With r2SCAN, we obtain for neutral B at an interstitial site in B20 PtAl (space group P2₁3) (periodic cell with 32 atoms) a maximum atomic displacement in the host lattice of 0.309 Å.
Calculations on a neutral Zn interstitial in ordered Hg₀.₅Zn₀.₅Te (space group P4̄m2) (periodic cell with 32 atoms) with PBEsol yield a maximum atomic displacement in the host lattice of 0.109 Å.
With PBE, we obtain for neutral Li at an interstitial site in ordered Al₁.₅Ga₀.₅O₃ (space group Cm) (periodic cell with 30 atoms) a maximum atomic displacement in the host lattice of 0.207 Å.
With r2SCAN, we obtain for a neutral C interstitial in Zr₂W₂C₃ (space group R3m) (periodic cell with 28 atoms) a maximum atomic displacement in the host lattice of 0.129 Å.
Calculations on neutral B at an interstitial site in Pt₂Sn₃ (space group P6₃/mmc) (periodic cell with 30 atoms) with PBEsol yield a maximum atomic displacement in the host lattice of 0.577 Å.
With PBE, we obtain for a neutral S interstitial in ordered PbS₀.₅Se₀.₅ (space group R3̄m) (periodic cell with 28 atoms) a maximum atomic displacement in the host lattice of 0.989 Å.
Calculations on a neutral In interstitial in In2AlN3 (space group Cmc21) (24-atom cell) with PBEsol yield a maximum atomic displacement in the host lattice of 1.926 Å.
With PBEsol, we obtain for neutral Cu at an interstitial site in rhombohedral germanium selenide (space group R3m) (periodic cell with 32 atoms) a maximum atomic displacement in the host lattice of 0.275 Å.
With PBEsol, we obtain for a neutral missing O atom (site 3 of 4) in sodium orthostannate (space group P1̄) (periodic cell with 36 atoms) a maximum atomic displacement in the host lattice of 0.567 Å.
With PBEsol, we obtain for a neutral N interstitial in Nb (space group I4/mmm) (under +1.5% of biaxial strain in the (001) plane, 32-atom cell) a maximum atomic displacement in the host lattice of 0.380 Å.
With PBEsol, we obtain for neutral H at an interstitial site in A-type yttria (periodic cell with 30 atoms) a maximum atomic displacement in the host lattice of 1.034 Å.
Calculations on a neutral missing O atom (next to 2 Zr) in ordered Hf₀.₅Zr₀.₅O₂ (space group P4̄m2) (periodic cell with 24 atoms) with PBE yield a maximum atomic displacement in the host lattice of 0.090 Å.
With PBE, we obtain for a neutral In interstitial in InGa₂As₃ (space group P3m1) (periodic cell with 24 atoms) a maximum atomic displacement in the host lattice of 2.425 Å.
With LDA, we obtain for neutral H at an interstitial site in CdHgSSe (space group R3m) (periodic cell with 28 atoms) a maximum atomic displacement in the host lattice of 0.650 Å.
Calculations on a neutral Si vacancy (3-fold site) in SiC (space group C2/m) (48-atom cell) with r2SCAN yield a maximum atomic displacement in the host lattice of 0.270 Å.
With rVV10, we obtain for a neutral W interstitial in WMoS4 (space group P-3m1) (36-atom cell) a maximum atomic displacement in the host lattice of 0.325 Å.
With PBE, we obtain for a neutral Ga interstitial in ordered Ga₀.₅Al₀.₅P (space group P4̄m2) (periodic cell with 32 atoms) a maximum atomic displacement in the host lattice of 0.114 Å.
With LDA, we obtain for neutral O at an interstitial site in PtPdSi₂ (space group Pmn2₁) (periodic cell with 32 atoms) a maximum atomic displacement in the host lattice of 0.498 Å.
Calculations on neutral H at an interstitial site in zinc-blende aluminum phosphide (space group F4̄3m) (periodic cell with 54 atoms) with PBEsol yield a maximum atomic displacement in the host lattice of 0.665 Å.
With r2SCAN, we obtain for neutral H at an interstitial site in InGaAl₂Se₆ (space group R3) (periodic cell with 30 atoms) a maximum atomic displacement in the host lattice of 0.432 Å.
With r2SCAN, we obtain for a neutral N interstitial in PtAu (space group R-3m) (32-atom cell) a maximum atomic displacement in the host lattice of 0.249 Å.
Calculations on neutral Li at an interstitial site in In₂GaAlO₆ (space group R3) (periodic cell with 40 atoms) with PBE yield a maximum atomic displacement in the host lattice of 0.354 Å.
With PBEsol, we obtain for a neutral H interstitial in Sn2Ge5Si (space group P3m1) (32-atom cell) a maximum atomic displacement in the host lattice of 0.471 Å.
Calculations on a neutral Pt interstitial in Pt2Te3 (space group C2/m) (30-atom cell) with PBE+D3(BJ) yield a maximum atomic displacement in the host lattice of 0.228 Å.